First-principles data

chalcopyrite magnesium silicon nitride; TPSS; calculated band-gap energy 3.45 eV; vs observed: MgSiN2 (Pna21): band gap 5.6 eV (X-ray emission and absorption)
TiTaRuCo (P4mm); CHGNet 0.3.0 (machine-learned potential); V/N 14.7 Å^3/atom
HfTiN (Cmmm), (010) slab, thickness t = 11.2 Å; DFT (PBEsol); DOS within ~0.2 eV of EF 0.823 states/eV per atom
NbW4 (I4/mmm); r2SCAN meta-GGA; V/N 16.3 Å^3/atom
BiSbS3 (Cm), ultrathin sheet, layer count 1; HSE06@PBE; calculated band-gap energy 1.88 eV
Rh2Bi (Fm-3m), neutral Bi-site vacancy (V_{Bi}), 24-atom supercell; r2SCAN meta-GGA; average nearest-neighbor outward relaxation at the defect site -0.483 Å; maximum host-atom displacement 1.028 Å
NiHgAl4 (R-3m); MACE-MPA-0 (machine-learned potential); K0 82 GPa
Na4Mg4SbP3 (Cm); AM05 (remark: doubtful: the gap is so narrow that the bands may be inverted); conduction-band effective mass 0.12 m_e